First-principles data

According to r²SCAN+rVV10, a single adsorbed tungsten atom on (111)-oriented gold strained 1.5% in biaxial tension (remark: this method missed its lab check on metal adatoms; one such structure, met by chance) has an adsorption energy of the atom from vacuum, after it has incorporated into or reconstructed the surface of -5.170 eV.